crystal & space group & system & functional & result & expt. \\
\hline
In$_2$Al$_2$PSb$_3$ & Pmm2 & Sn$_\text{In}$ (next to 4 Sb), 25% Sn substitution & PBEsol & unit-cell parameter a 4.393 Å; lattice parameter b 8.739 Å; cell parameter along the c axis 6.174 Å; ⟨d$_{NN}$⟩ (dopant site, 4-fold coordination) 2.847 Å; atomic volume change ΔΩ/Ω$_0$ 1.184 % & - \\
Pd$_3$Mg$_3$Sn$_2$ & Pmm2 & Al$_\text{Sn}$ (site 2 of 2), 25% Al substitution & PBE & unit-cell parameter a 4.386 Å; lattice parameter b 6.191 Å; cell parameter along the c axis 5.301 Å; ⟨d$_{NN}$⟩ (dopant site, 12-fold coordination) 2.879 Å; atomic volume change ΔΩ/Ω$_0$ -2.471 % & - \\
Ge$_2$SSe$_3$ & C2 & B$_\text{Ge}$ (next to 2 S and 2 Se), 1 out of 12 & PBEsol & unit-cell parameter a 7.970 Å; lattice parameter b 9.490 Å; cell parameter along the c axis 7.956 Å; ⟨d$_{NN}$⟩ (dopant site, 4-fold coordination) 1.989 Å; atomic volume change ΔΩ/Ω$_0$ -3.511 % & - \\
Ge3Si2C & P3m1 & - & PBEsol & unit-cell parameter a 3.716 Å; cell parameter along the c axis 9.149 Å & - \\
ZnAuGe$_2$ & Pmn2$_1$ & - & PBE & unit-cell parameter a 4.016 Å; lattice parameter b 6.538 Å; cell parameter along the c axis 5.789 Å; ρ 8.905 g/cc; nearest-neighbor distance averaged over all atoms 2.663 Å; shortest interatomic distance d$_{min}$ 2.601 Å & - \\
BiAsSeTe$_2$ & R3m & - & PBE+D3(BJ) & unit-cell parameter a 4.119 Å; cell parameter along the c axis 28.82 Å; ρ 7.272 g/cc; nearest-neighbor distance averaged over all atoms 2.918 Å; mean interlayer distance 9.606 Å & - \\
HfTiV$_2$O$_8$ & Immm & N$_\text{O}$ (next to 1 Ti and 2 V), 12.5% N substitution & PBEsol & unit-cell parameter a 6.019 Å; lattice parameter b 6.412 Å; cell parameter along the c axis 6.733 Å; atomic volume change ΔΩ/Ω$_0$ 2.701 % & - \\
In & Im-3m & - & PBE & unit-cell parameter a 3.823 Å; ρ 6.826 g/cc; nearest-neighbor distance averaged over all atoms 3.311 Å; avg. distance from In to its 8 NNs 3.311 Å & In (distorted ccp, I4/mmm): density = 7.31 g/cm³ \\